Crystal	Symmetry	Case	Method	Calculated direct band gap [eV]
MgInAlO4	Imma	-	DD-r2SCANH	5.991
Tl2Ga2S3Te	P3m1	under 1 GPa	HISS	0.921